DFT results

HCOOH* → COOH* + H* on Mo(110) already carrying 8.9 × 10¹⁴ Cl adatoms/cm² (1.12 nm² cell) was studied in RPBE//rev-vdW-DF2 (remark: the layer rearranges into a higher form than its reference, and a lower one may exist; it binds differently on the clean surface), where its difference in gas-referenced transition-state energy between the covered and clean surfaces (covered − clean) equals 2.69 eV.

the reaction Ru(EtCp)(dmpd)* → Ru(CH3C(CH)CHC(CH2)CH3)(EtCp)* + H* on Ru(0001) precovered with 1.3 dmpd per nm² (1.59 nm² cell, dmpd: 2,4-dimethylpentadienyl) was studied in RPBE//rev-vdW-DF2 (remark: it binds differently on the clean surface), where its difference in gas-referenced transition-state energy between the covered and clean surfaces (covered − clean) equals 1.01 eV.

the reaction Al(N(CH3)3)* → Al* + N(CH3)3* on Rh(111) precovered with 9.9 AlCl per nm² (1.01 nm² cell) was studied in RPBE//rev-vdW-DF2 (remark: the saddle has no imaginary mode on a rigid slab; the surface itself rearranges; the layer rearranges into a higher form than its reference, and a lower one may exist; it binds differently on the clean surface), where its difference in gas-referenced transition-state energy between the covered and clean surfaces (covered − clean) equals 1.38 eV.

the reaction NH3* → NH2* + H* on Ir(111) precovered with 1.9 acac per nm² (1.61 nm² cell, acac: acetylacetonate) was studied in r2SCAN+rVV10//rev-vdW-DF2 (remark: the same calculation in rev-vdW-DF2 missed its lab check on clean surfaces' barriers; the clean surface's cell may differ in width), where its difference in gas-referenced transition-state energy between the covered and clean surfaces (covered − clean) equals -0.09 eV.

Within r2SCAN+rVV10//rev-vdW-DF2, the decomposition of MoO2Cl2* to MoOCl2* + O* over silicon-terminated tetragonal MoSi2(112) with preadsorbed hydrogen (7.3 atoms/nm²) (1.24 nm² cell) (remark: the same calculation in rev-vdW-DF2 missed its lab check on clean surfaces' barriers; the surface itself rearranges; the layer rearranges into a higher form than its reference, and a lower one may exist; the clean surface was searched harder than the layer) is found to have a difference in gas-referenced transition-state energy between the covered and clean surfaces (covered − clean) of 0.39 eV.

Within rev-vdW-DF2, the reaction AlH3(N(CH3)3)* → AlH2(N(CH3)3)* + H* on Al-terminated θ-CuAl2(001) precovered with 2.2 dmap per nm² (1.83 nm² cell, dmap: 1-dimethylamino-2-propoxide) (remark: this method missed its lab check on clean surfaces' barriers; the saddle has no imaginary mode on a rigid slab; the surface itself rearranges; the clean surface's cell may differ in width) is found to have a difference in gas-referenced transition-state energy between the covered and clean surfaces (covered − clean) of 0.70 eV.

Within rev-vdW-DF2, the dissociation of adsorbed Ni(CO)4 into adsorbed Ni(CO)3 and CO on mixed Al/Ni-terminated NiAl(110) precovered with 12.8 aluminum atoms per nm² (0.94 nm² cell) (remark: this method missed its lab check on clean surfaces' barriers; the saddle has no imaginary mode on a rigid slab; the surface itself rearranges; it binds differently on the clean surface) is found to have a difference in gas-referenced transition-state energy between the covered and clean surfaces (covered − clean) of 0.10 eV.

Within RPBE//rev-vdW-DF2, the reaction Co(CO)3(NO)* → Co(CO)3* + NO* on Co/Si-terminated CoSi(100) precovered with 6.8 Cl per nm² (1.17 nm² cell) (remark: the surface itself rearranges; the layer rearranges into a higher form than its reference, and a lower one may exist; the clean surface's value is doubtful) is found to have a difference in gas-referenced transition-state energy between the covered and clean surfaces (covered − clean) of 3.12 eV.

Within RPBE//rev-vdW-DF2, the reaction TiBr4* → TiBr3* + Br* on Si-terminated C54-TiSi2(111) precovered with 17.6 Ti per nm² (1.36 nm² cell) (remark: the clean surface's value is doubtful) is found to have a difference in gas-referenced transition-state energy between the covered and clean surfaces (covered − clean) of -4.84 eV.